Computed values

Compound  Space group  Method  Remark  Threshold energy for direct absorption of 1 per micrometer [eV]  Calculated optical absorption onset relative to Eg [eV]  Threshold energy for direct absorption of 10 per micrometer [eV]  α at 589 nm (direct transitions only) [per μm]  Photovoltaic efficiency limit of a 0.5 μm film from direct optical transitions [%]
tetragonal InCdAgF6  P4_2nm  r2SCAN shifted to the HSE06 gap  -  3.74  0.77  6.71  0.00  0.9
monoclinic Ag2Ba5F12  C2/m  r2SCAN shifted to the HSE06 gap  -  5.16  0.54  7.23  0.00  0.0
RbFePdF6  P312  r2SCAN+U shifted to the HSE06 gap  -  4.16  0.02  4.25  0.00  0.0
monoclinic FeCaSi2O6  C2/c  r2SCAN+U shifted to the HSE06 gap  -  3.68  0.06  6.51  0.00  0.4
Na2Cd(PO4)F  Pnma  r2SCAN shifted to the HSE06 gap  -  6.01  1.05  6.81  0.00  0.0
monoclinic BiNdNa2S4  P2/m  r2SCAN shifted to the HSE06 gap  4f levels left out  3.00  0.39  3.62  0.00  4.3
rhombohedral cadmium sulphite (CdSO3)  R-3  r2SCAN shifted to the HSE06 gap  -  4.93  0.23  5.67  0.00  0.0
orthorhombic C3H7MgNO7  P2_12_12_1  r2SCAN+rVV10 shifted to the HSE06 gap  -  6.88  0.23  7.28  0.00  0.0
orthorhombic MgBaGeS4  Fdd2  r2SCAN+rVV10 shifted to the HSE06 gap  -  4.24  0.36  4.61  0.00  0.0
KNa2CrH6  P21/c  r2SCAN shifted to the HSE06 gap  -  4.60  0.50  5.13  0.00  0.0
monoclinic manganese(III) arsenate (MnAsO4)  P2_1/c  r2SCAN+U shifted to the HSE06 gap  -  3.01  0.13  3.78  0.00  4.2
triclinic Ga16Sr8S31  P1  r2SCAN shifted to the HSE06 gap  -  2.81  0.01  2.84  0.00  5.2